DFT results

Crystal; System; Functional; Remark; s-orbital spin population in the atom's PAW sphere [electrons]; p spin population ρ_p inside the atom's PAW sphere [electrons]
amorphous InGaZnO4 of low density (4.75 g/cm³); "O atom (neighbours In at 2.07 Å (which has 5 O), In at 2.15 Å (6 O), In at 2.17 Å (4 O), In at 2.27 Å (6 O); 2.79 Å from the defect) at an O vacancy (charge +1; the missing O was bonded to 3 In; nearest metals In at 2.0 Å, In at 2.2 Å, In at 2.3 Å, Ga at 3.3 Å and Ga at 3.7 Å)"; HSE06 on r2SCAN geometries; "a learned potential made the glass; this form is never the stable one in HSE06"; 0.010; 0.079